Calculated properties

formula, symmetry, functional, result, expt.
YNbOTe2, R-3m, HSE06+D3, volumetric mass density 7.26 g cm⁻³; signed distance to the hull of all other phases (positive above) 125 meV/atom, -
CsTl3Sn4TeS5, P21, r2SCAN+rVV10, volumetric mass density 5.82 g cm⁻³; signed distance to the hull of all other phases (positive above) 47 meV/atom; atomisation energy per atom 3.38 eV atom⁻¹, -
monoclinic BiCaMg4Sb3Sr, "P21/m, No. 11", DFT (r2SCAN), volumetric mass density 4.31 g cm⁻³; signed distance to the hull of all other phases (positive above) 118 meV/atom; atomisation energy per atom 2.82 eV atom⁻¹, -
cubic Al3Ga4Ge13In3Sr4, "P-43n, No. 218", DFT (r2SCAN), volumetric mass density 5.21 g cm⁻³; signed distance to the hull of all other phases (positive above) 40 meV/atom; atomisation energy per atom 3.52 eV atom⁻¹; density of states at the Fermi energy 0.48 per eV per atom, -
cubic FePaSb, "F-43m, No. 216", DFT (r2SCAN), volumetric mass density 10.63 g cm⁻³; signed distance to the hull of all other phases (positive above) 91 meV/atom; atomisation energy per atom 4.85 eV atom⁻¹, -
monoclinic ordered SnTe0.75Se0.25, "Pm, No. 6", r2SCAN+rVV10, volumetric mass density 6.27 g cm⁻³; signed distance to the hull of all other phases (positive above) 19 meV/atom; atomisation energy per atom 3.32 eV atom⁻¹, -
monoclinic AsBiLa2O12V2, "C2/c, No. 15", DFT (r2SCAN), volumetric mass density 5.99 g cm⁻³; atomisation energy per atom 5.80 eV atom⁻¹, -
PF3, P213, DFT (r2SCAN), volumetric mass density 1.87 g cm⁻³; signed distance to the hull of all other phases (positive above) 31 meV/atom; atomisation energy per atom 3.99 eV atom⁻¹, -
tetragonal AlO6TaTi, "P42nm, No. 102", r2SCAN+U, volumetric mass density 6.29 g cm⁻³; signed distance to the hull of all other phases (positive above) 21 meV/atom, -
orthorhombic Bi3O7Ti, "C2221, No. 20", DFT (r2SCAN), volumetric mass density 8.48 g cm⁻³; signed distance to the hull of all other phases (positive above) 68 meV/atom; atomisation energy per atom 4.61 eV atom⁻¹; density of states at the Fermi energy 0.38 per eV per atom, -
rhombohedral Ca2N5Ti3, "R-3m, No. 166", DFT (r2SCAN), volumetric mass density 4.42 g cm⁻³; signed distance to the hull of all other phases (positive above) 22 meV/atom; atomisation energy per atom 5.89 eV atom⁻¹; density of states at the Fermi energy 0.20 per eV per atom, -
hexagonal Ga2Sr, "P6/mmm, No. 191", DFT (r2SCAN), volumetric mass density 4.90 g cm⁻³; signed distance to the hull of all other phases (positive above) -55 meV/atom; atomisation energy per atom 3.09 eV atom⁻¹; density of states at the Fermi energy 0.38 per eV per atom, -
monoclinic Bi3ClS4, "P21/m, No. 11", DFT (r2SCAN), volumetric mass density 6.07 g cm⁻³; signed distance to the hull of all other phases (positive above) 5 meV/atom; atomisation energy per atom 3.03 eV atom⁻¹, -
α-B2Mo, -, DFT (r2SCAN), volumetric mass density 7.45 g cm⁻³; signed distance to the hull of all other phases (positive above) 178 meV/atom; atomisation energy per atom 6.28 eV atom⁻¹; density of states at the Fermi energy 0.49 per eV per atom, "density = 7780 kg/m³ (AlB2 type), cohesive energy = 6.55 eV per atom (hexagonal, atomization energy from thermochemical data at 298 K)"
orthorhombic O4TaTi, "Cmmm, No. 65", r2SCAN+U, volumetric mass density 7.07 g cm⁻³, -
trigonal AsCsO8TiW, "P3, No. 143", DFT (r2SCAN), volumetric mass density 4.39 g cm⁻³; signed distance to the hull of all other phases (positive above) 37 meV/atom; atomisation energy per atom 5.55 eV atom⁻¹, -
orthorhombic Ag2AsCuS2Se2, "Pmn21, No. 31", r2SCAN+rVV10, volumetric mass density 5.52 g cm⁻³; signed distance to the hull of all other phases (positive above) 70 meV/atom; atomisation energy per atom 3.25 eV atom⁻¹, -
monoclinic AgAl3Na2Se6, "C2/c, No. 15", DFT (r2SCAN), volumetric mass density 3.95 g cm⁻³; signed distance to the hull of all other phases (positive above) 3 meV/atom; atomisation energy per atom 3.64 eV atom⁻¹, -
In3SbSe2, Amm2, r2SCAN+rVV10, volumetric mass density 4.99 g cm⁻³; atomisation energy per atom 3.10 eV atom⁻¹, -
orthorhombic Cu10O6Sr, "Pnna, No. 52", r2SCAN+U, volumetric mass density 5.72 g cm⁻³; signed distance to the hull of all other phases (positive above) 23 meV/atom, -
tetragonal In2O4Th, "P4/mmm, No. 123", DFT (r2SCAN), volumetric mass density 7.39 g cm⁻³; signed distance to the hull of all other phases (positive above) 73 meV/atom; atomisation energy per atom 5.77 eV atom⁻¹, -
Na5Ca2N, R-3m, r2SCAN+rVV10, volumetric mass density 1.39 g cm⁻³; signed distance to the hull of all other phases (positive above) 6 meV/atom; atomisation energy per atom 2.20 eV atom⁻¹; density of states at the Fermi energy 0.37 per eV per atom, -
tetragonal Be5F10P4, "P-4m2, No. 115", r2SCAN+rVV10, volumetric mass density 2.17 g cm⁻³; signed distance to the hull of all other phases (positive above) 61 meV/atom; atomisation energy per atom 4.96 eV atom⁻¹, -
beta-I2Pt, -, DFT (r2SCAN), volumetric mass density 7.12 g cm⁻³; signed distance to the hull of all other phases (positive above) 0 meV/atom; atomisation energy per atom 2.94 eV atom⁻¹, density = 7.65 g/cm³; I2Pt (phase not stated): cohesive energy = 2.87 eV per atom (heats of formation)
Pt2TiO6, Pbcn, r2SCAN+U, volumetric mass density 9.28 g cm⁻³; signed distance to the hull of all other phases (positive above) 33 meV/atom, -
orthorhombic OsReRu, "Ama2, No. 40", DFT (r2SCAN), volumetric mass density 18.83 g cm⁻³; signed distance to the hull of all other phases (positive above) 11 meV/atom; atomisation energy per atom 7.40 eV atom⁻¹; density of states at the Fermi energy 0.66 per eV per atom, -
rhombohedral Bi6PbS4, "R-3m, No. 166", DFT (r2SCAN), volumetric mass density 7.90 g cm⁻³; signed distance to the hull of all other phases (positive above) 34 meV/atom; atomisation energy per atom 2.86 eV atom⁻¹; density of states at the Fermi energy 0.10 per eV per atom, -
tetragonal Cl4Cu7S3, "I-4m2, No. 119", DFT (r2SCAN), volumetric mass density 4.34 g cm⁻³; signed distance to the hull of all other phases (positive above) 7 meV/atom; atomisation energy per atom 3.43 eV atom⁻¹; density of states at the Fermi energy 0.48 per eV per atom, -
monoclinic ordered Hf0.25Zr0.5Ti0.25Pt, "Pm, No. 6", DFT (r2SCAN), volumetric mass density 13.48 g cm⁻³; signed distance to the hull of all other phases (positive above) 26 meV/atom; atomisation energy per atom 6.78 eV atom⁻¹; density of states at the Fermi energy 0.62 per eV per atom, -
tetragonal Mg2Se4Si, "I-4, No. 82", r2SCAN+rVV10, volumetric mass density 3.70 g cm⁻³; signed distance to the hull of all other phases (positive above) 72 meV/atom; atomisation energy per atom 3.76 eV atom⁻¹, -
monoclinic B3F5O2, "Cc, No. 9", DFT (r2SCAN), volumetric mass density 2.33 g cm⁻³; signed distance to the hull of all other phases (positive above) 5 meV/atom; atomisation energy per atom 5.72 eV atom⁻¹, -
La2MgTiO6, P21/c, DFT (r2SCAN), volumetric mass density 6.06 g cm⁻³; signed distance to the hull of all other phases (positive above) -29 meV/atom; atomisation energy per atom 6.70 eV atom⁻¹, -